Computed values

DFT-HSE06 run on SrCdSnSe4 in Ama2 finished: assured hole DOS mass mdh calculated with the HSE06 hybrid functional = 0.97 m0
DFT-HSE06 run on ScInTe3 in R3m finished: assured hole DOS mass mdh calculated with the HSE06 hybrid functional = 0.50 m0, mean intralayer hole effective mass with the HSE06 hybrid functional = 0.252 m0